Simulation summary

formula  symmetry  system  method  work function Φ [eV]
Ge7Sc3  Cmmm, #65  (001) surface, ScGe4 termination above Sc2Ge3  r2SCAN  4.42
Pt2Si2Sm  P4/nmm, #129  (101) surface, a half-occupied layer of Sm termination above PtSi  r2SCAN  3.27